DFT results

cubic Pt7Pd [Fm-3m], +0.75% equibiaxial strain in (001) by PET-MAD-S 1.6 (machine-learned potential) => volume 15.4 Å³ per atom
hexagonal La3RhZn3Sn2 [P-62m] by r2SCAN => formation energy -0.69 eV per atom